formula & space group & case & method & remark & result \\
\hline
amorphous AlF3 & - & reaction Al* + 3 F* + HCOOH(g) → Al vacancy + AlF2(HCOO)(g) + HF(g) at a top Al atom (originally bonded to 5 F), 1.39 nm² cell & r²SCAN+rVV10 & this method missed its lab check on which materials etch; one site of one small amorphous model & ΔE_overall per atom removed 4.04 eV \\
IrSi & Pnma & Si_Ir–V_Ir defect complex & PBEsol + transition-state theory with r²SCAN vibrations & the same calculation in r2SCAN missed its lab check on diffusion in compounds; the perfect crystal would probably distort at 0 K; a lower path may exist; the crystal distorts easily, so it may depend on the cell & log10 Dd ∥ c (defect diffusivity in cm²/s, T = 300 °C) -28.3 \\
dissociation of adsorbed Mo((CH3)3CN)(N(CH3)2) into Mo(N(CH3)2)* and (CH3)3CN* on Mo(111) & - & - & harmonic transition-state theory on optB88-vdW//rev-vdW-DF2 & the same calculation in rev-vdW-DF2 missed its lab check on barriers & decadic logarithm of the forward rate coefficient in s⁻¹ at 200 °C -0.1; decadic logarithm of the forward rate coefficient in s⁻¹ at 300 °C 2.1; decadic logarithm of the forward rate coefficient in s⁻¹ at 400 °C 3.7; log10 of the reverse rate constant in s⁻¹ at 300 °C, per site at unit coverages 5.9 \\
the gas-phase reaction AlHI2 → AlI + HI & - & - & ωB97M-V//PBE0-D3(BJ) & this method missed its lab check & enthalpy of reaction at 298 K 190.2 kJ mol⁻¹ \\
gaseous TiCl2(OMe)2⁻ & - & doublet, anion of: dichlorodimethoxotitanium & ωB97X-D3(BJ) & - & Ti(center)–Cl(ligand) distance 2.354 Å; Ti(center)–O(ligand) distance 1.855 Å; Cl–Ti–Cl angle 107 degrees; ∠Cl–Ti–O 108 degrees; O–Ti–O angle 119 degrees \\
reaction cyclo[CCHCHCHCH]* → CHCHCHCHC* on Si-terminated tetragonal MoSi2(112) & - & - & harmonic transition-state theory on rev-vdW-DF2 & this method missed its lab check on barriers; the surface itself rearranges; the barrier may be too low, as DFT didn't follow the whole path & 300 °C reverse rate constant, log10(k/s⁻¹) 4.1 \\
pseudomorphic Ag overlayer on Ir(100) & - & - & rev-vdW-DF2 & the same calculation in r2SCAN+rVV10 missed its lab check on wetting & ΔE per atom for adding monolayer 1 from unstrained bulk metal (< 0 for wetting) -0.50 eV; energy per atom to add ML 2, referenced to strain-free bulk metal 0.00 eV; energy per atom to add ML 3, referenced to strain-free bulk metal 0.04 eV; formation energy of the first monolayer per unit area, from the bulk metal and the bare substrate -1.08 J m-2; binding energy per atom of the first monolayer relative to free atoms (positive = bound) 3.27 eV; energy cost per atom of placing the first monolayer in the second layer, with the substrate's top layer above it 1.59 eV \\
H-elimination step cyclo[C(CHCH2)CHCHCHCH]* → cyclo[C(CHCH)CHCHCHCH]* + H* on an Ru(10-11) slab & - & - & r²SCAN+rVV10//rev-vdW-DF2 & the same calculation in rev-vdW-DF2 missed its lab check & activation energy from the adsorbed reactant 0.43 eV \\
ionizing collision of an electron with a free SbHCl2 molecule producing SbHCl + Cl⁺ + 2e & - & - & ωB97M-V//ωB97X-D3(BJ) & not checked against measurements & thermochemical threshold at 0 K 16.26 eV \\
3C-SiC & - & Rh substitutional on C, charge state +1, free-carrier scattering neglected, defect concentration 1 × 10²⁰ cm⁻³ & PBEsol (partly with r²SCAN force constants) + T-matrix and Boltzmann transport & the same calculation in r2SCAN missed its lab check on dopants that give free carriers; the defect's scattering is probably a little low; from a small supercell, whose images affect the defect strongly & mean phonon-defect scattering rate at 2 THz (force-constant perturbation only) 0.18 ns⁻¹; mean phonon-defect scattering rate at 3 THz (force-constant perturbation only) 1.2 ns⁻¹; mean phonon-defect scattering rate at 4 THz (force-constant perturbation only) 13 ns⁻¹; mean phonon-defect scattering rate at 6 THz (force-constant perturbation only) 49 ns⁻¹; mean phonon-defect scattering rate at 8 THz (force-constant perturbation only) 110 ns⁻¹; mean phonon-defect scattering rate at 12 THz (force-constant perturbation only) 88 ns⁻¹ \\
monoclinic ZrO2 & P21/c & vacancy of O next to a vacancy of O, charge 0, on the O site with 4 Zr at 2.15 to 2.27 Å, atom: Zr with 5 O at 2.04 to 2.22 Å, 2.2 Å from the defect & HSE06 ΔSCF on r²SCAN geometries & such values missed their lab check, which had only other elements & ΔEB(Zr 3d) relative to the perfect crystal -1.49 eV \\
Ge & - & substitutional Rh atom, charge state -1, free-carrier scattering neglected, defect concentration 1 × 10²⁰ cm⁻³ & r²SCAN + T-matrix and Boltzmann transport & this method missed its lab check on dopants that give free carriers; rough, as its electronic state depends on the k-points & lattice thermal conductivity at room temperature with a boundary scattering length of 20 nm 6.41 W m-1 K-1; lattice thermal conductivity at room temperature with a boundary scattering length of 100 nm 11.5 W m-1 K-1; lattice thermal conductivity at room temperature with a boundary scattering length of 1000 nm 15.9 W m-1 K-1 \\
unsupported (001) thin film of I41/amd anatase TiO2 with a thickness of 6 metal-atom layers & - & +2% in-plane biaxial strain, unpassivated & one-shot HSE06 on r²SCAN+rVV10 orbitals and geometries & not checked against measurements; these methods wrongly put other TiO2 phases below rutile & energy relative to the bulk rutile (P42/mnm) phase without strain 290.9 meV per cation; energy of the equally strained crystal that it was cut from relative to the bulk rutile (P42/mnm) phase without strain -51.9 meV per cation \\
zinc blende AlN with Zn on 4.17% of the cation sites and Hf on 4.17% of the cation sites & - & stress-free, one quasi-random Al44Zn2Hf2N48 cell & LDA & not checked against measurements & a 4.373 Å \\
gas-phase dissociation SnCl3(OiPr) → SnCl3 + OiPr & - & - & B2GP-PLYP-D3(BJ)//ωB97X-D3(BJ) & not checked against measurements & bond cleavage energy at 0 K 3.22 eV \\
Si(100)-(2×1), with one F on each dimer atom & - & etch step (*Si)2(*SiF)Si• + COF2(g) → (*Si)2(*SiF)SiF + COF(g) (the dangling bond taking F from COF2), 1.18 nm² cell & RPBE//r²SCAN+rVV10 & r2SCAN+rVV10 missed its lab check on barriers; semilocal DFT tends to lower or remove radicals' barriers & activation energy Ea, referenced to the adsorbed state 1.11 eV; ΔETS (relative to the separated reactants) 1.27 eV; Ea,rev (from the adsorbed products) 1.42 eV; overall barrier including desorption (largest rise from any state to a later one) 1.27 eV \\